Within r2SCAN+rVV10, Bi₂ScRb₃ in Ibam, orthorhombic is found to have a quadrupole coupling size (Bi) of 141 MHz and a highest NQR line (Bi) of 23.3 MHz.

Within r2SCAN, Zn₂AuAg₂ in Immm, orthorhombic is found to have a permittivity at 633 nm (ε1) of -15 and a permittivity at 633 nm (ε2) of 12.